clean GaAs(110) surface, reaction H2S(g) → SH* + H* (dissociative adsorption; SH goes to the Ga atom and H to the As atom) at two bonded surface atoms (bare Ga and bare As), lateral cell area of 1.35 nm² by r²SCAN+rVV10 (remark: not checked against measurements) → binding energy before reaction (negative if bound) -0.86 eV, ΔE_rxn from the separated reactants to the product -0.95 eV
α-cristobalite SiO2(101) at a hydroxyl coverage of 4.9 nm⁻² (one OH per silanol Si), reaction O-H* + SnCl4 → O-SnCl3* + HCl (first ligand exchange), lateral cell size 1.63 nm² by HSE06-D3(BJ)//r²SCAN+rVV10 with a CCSD(T) cluster correction (remark: not checked against measurements) → initial-state adsorption energy ΔE_ads (negative if energetically favourable) -0.65 eV, ΔE_rxn (separated reactants → separated products) 0.09 eV, ΔE (separated reactants → adsorbed products, before desorption) -0.19 eV, gaseous product desorption energy 0.28 eV
hydroxylated hexagonal La2O3(0001) surface with 10.0 OH/nm², reaction O-H* + Ti(NMe2)4 → O-Ti(NMe2)3* + HNMe2 (first ligand exchange), lateral cell area of 1.20 nm² by RPBE//r²SCAN+rVV10 (remark: not checked against measurements) → binding energy before reaction (negative if bound) 1.08 eV, ΔE_rxn from the separated reactants to the separated products 0.00 eV, energy of reaction from isolated reactants to isolated products, at the best site identified -0.31 eV, reaction energy ΔE, separated reactants → adsorbed products (before desorption) 0.98 eV, product desorption energy -0.98 eV
Ge(110) with one H on each top Ge atom, etch step Br2(g) → Br (on a further H) + Br (on the site's own Ge and its neighbour Ge), with the surface's Ge-Ge (the named bond) and Ge-Ge and Ge-H parted, which frees HBr (the first reaction of Br2 near the Ge-Ge back bond of (*Ge)(*GeH)GeBr2; once the site has reacted with 1 HBr), A = 1.36 nm² per surface cell by HSE06-D3(BJ)//r²SCAN+rVV10 (remark: not checked against measurements) → initial-state adsorption energy E_ads (negative values indicate binding) -0.49 eV, ΔE from the separated reactants to the product -0.82 eV
InN(0001)-(2×2):H with N adatoms, reaction Zn(C2H5)2(g) + H* → ZnC2H5* + C2H6(g) (exchange with a surface group; the molecule's C atom bonds to the surface group's H atom, and the rest of the molecule stays on the surface) at a surface N adatom, lateral cell area of 1.30 nm² by HSE06-D3(BJ)//r²SCAN+rVV10 (remark: not checked against measurements) → binding energy before reaction (negative if bound) -1.04 eV, ΔE_rxn from the separated reactants to the separated products -0.99 eV, reaction energy ΔE, separated reactants → adsorbed products (before desorption) -1.38 eV, product desorption energy 0.39 eV
clean GaP(110) surface, reaction Ga(C2H5)3(g) → Ga(C2H5)2* + C2H5* (dissociative adsorption; Ga(C2H5)2 goes to the P atom and C2H5 to the Ga atom) at two bonded surface atoms (bare Ga and bare P), lateral cell size 1.25 nm² by HSE06-D3(BJ)//r²SCAN+rVV10 (remark: not checked against measurements) → initial-state adsorption energy ΔE_ads (negative if energetically favourable) -1.68 eV, ΔE_rxn (separated reactants → product) -1.99 eV
H-terminated diamond(100)-(2×1), one H per dimer atom, etch step (*C)2(*CH)CH + NF2(g) → (*C)2(*CH)C• + NHF2(g) (NF2• taking H), 1.01 nm² slab model by HSE06-D3(BJ)//r²SCAN+rVV10 with a ωB97M-V cluster correction (remark: not checked against measurements) → binding energy of the reactant to the surface (negative if bound) -0.09 eV, ΔE (separated reactants → separated products) 1.34 eV
AlN(10-10) with every surface Al capped by one NH2 and every surface N by one H, reaction N-H* + SiH2(NEt2)2 → N-SiH2(NEt2)* + HNEt2 (first ligand exchange), lateral cell size 0.93 nm² by RPBE//r²SCAN+rVV10 (remark: not checked against measurements) → initial-state adsorption energy ΔE_ads (negative if energetically favourable) 0.56 eV, ΔE_rxn (separated reactants → separated products) 0.35 eV, energy of reaction ΔE_r at the most favourable site studied (reactants and products both separated) 0.11 eV, ΔE (separated reactants → adsorbed products, before desorption) 0.90 eV, gaseous product desorption energy -0.55 eV
Si3N4 (amorphous, surface NH2: 4.3 nm⁻², surface NH: 4.3 nm⁻²), etch step (*N)3Si(NH2) + HF(g) → (*N)3SiF + NH3(g) (HF replacing NH2, with a neighbouring group of the surface as the proton's relay), Si site, reactant r(Si-N) = 1.72, 1.75, 1.77, 1.77 Å, rupture of the 1.72 Å bond, A_cell = 1.16 nm² by HSE06-D3(BJ)//r²SCAN+rVV10 with a CCSD(T) cluster correction (remark: not checked against measurements; one patch of a glass that a learned potential made; one site of one small amorphous model; the surface is metastable, as it has a lower form) → binding energy of the reactant to the surface (negative if bound) -0.83 eV
bare monoclinic ZrO2(-111), reaction GaMe3 → GaMe2* + Me* (dissociative adsorption), lateral cell size 1.33 nm² by rev-vdW-DF2//r²SCAN+rVV10 (remark: not checked against measurements) → initial-state adsorption energy ΔE_ads (negative if energetically favourable) -1.23 eV, ΔE_rxn (separated reactants → product) -0.87 eV
Si0.5Ge0.5(100)-(2×1) with one F per dimer atom, etch step F2(g) → 2 F (together on a further Si), with the surface's Ge-Si and Si-F parted, and Ge-F formed (the first reaction of F2 near the Ge-Si back bond of (*Si)GeF3; once the site has reacted with 2 F2), near the site: one Si atom starts bonded to Si at 2.35, Si at 2.37, Si at 2.37, Ge at 2.38 Å, 1.22 nm² cell by r²SCAN+rVV10 (remark: not checked against measurements; one random arrangement of the alloy) → initial-state adsorption energy E_ads (negative values indicate binding) -0.18 eV, ΔE from the separated reactants to the product -6.96 eV
amorphous Ta2O5 with 4.7 OH per nm², reaction O-TaCl4* + H2O → O-TaCl3(OH)* + HCl (co-reactant's ligand exchange; following O-H* + TaCl5 → O-TaCl4* + HCl; the grafted Ta is bonded to one O of the surface; one surface proton has also moved), 1.27 nm² cell by HSE06-D3(BJ)//r²SCAN+rVV10 (remark: not checked against measurements; one patch of a glass that a learned potential made; the reference surface relaxed to a lower form) → initial-state adsorption energy ΔE_ads (negative if energetically favourable) -0.89 eV, ΔE_rxn (separated reactants → separated products) 0.33 eV, energy of reaction ΔE_r at the most favourable site studied (reactants and products both separated) 0.08 eV, ΔE (separated reactants → adsorbed products, before desorption) -0.11 eV, gaseous product desorption energy 0.44 eV
clean GaN(10-10) surface, reaction Ga(CH3)3(g) → Ga(CH3)2* + CH3* (dissociative adsorption; Ga(CH3)2 goes to the N atom and CH3 to the Sc atom) at two bonded surface atoms (bare Sc and bare N), lateral cell area of 1.32 nm² by HSE06-D3(BJ)//r²SCAN+rVV10 (remark: not checked against measurements) → binding energy before reaction (negative if bound) -2.50 eV
2×1-reconstructed Ge(001), otherwise H-terminated, reaction SnH4(g) → SnH3* + H* (dissociative adsorption; SnH3 goes to the Sn atom and H to the Ge atom) at the two atoms of one dimer (bare Ge and bare Sn), lateral cell area of 2.56 nm² by HSE06-D3(BJ)//r²SCAN+rVV10 (remark: not checked against measurements) → binding energy before reaction (negative if bound) -0.66 eV, reaction energy relative to the separated reactants, product at the best site found -1.96 eV
bare MgO(100), ligand transfer O* + PCl3 → O-PCl2* + Cl*, which hands Cl to a top Mg atom (originally bonded to 5 O), 1.41 nm² cell by r²SCAN+rVV10 (remark: not checked against measurements) → initial-state adsorption energy E_ads (negative values indicate binding) -1.59 eV, ΔE from the separated reactants to the product -1.10 eV
hydroxylated cubic bixbyite In2O3(111) with 3.4 bridging OH groups per nm², reaction O-InMe2* + O3 → O-InMe(CH2-OOOH)* (oxidant's insertion; following O-H* + InMe3 → O-InMe2* + CH4; the grafted In is bonded to one O and one OH of the surface), lateral cell area of 1.78 nm² by r²SCAN+rVV10 (remark: not checked against measurements) → binding energy before reaction (negative if bound) -0.86 eV, ΔE_rxn from the separated reactants to the product -2.41 eV, reaction energy relative to the separated reactants, product at the best site found -2.58 eV